Calculated properties

- Rb₂MnO₃ (Cmcm): HSE06 computed E_gap 2.8 eV
- NaBaGaSe₃ (Pnma): HSE06 computed E_gap 2.8 eV
- Ca₂PbTeO₆ (R3): HSE06 computed E_gap 3.9 eV
- TaNbFe2Sb2 (Pm): r2SCAN computed E_gap 0.8 eV
- Cs₆Fe₃Br₁₄ (P1): HSE06 computed E_gap 1.2 eV
- Y₄GeSe₃ (Cmmm): HSE06 computed E_gap 0.0 eV
- Pt₃Cu₂Ga (Cmmm): r2SCAN computed E_gap 0.0 eV
- BaLaZn₁₀ (Pmmm): r2SCAN computed E_gap 0.0 eV